Simulation summary

compound & symmetry & functional & energy of formation [eV per atom] \\
\hline
O$_{14}$Ru$_3$Sr$_6$ & P3 & r2SCAN+rVV10 & -2.21 \\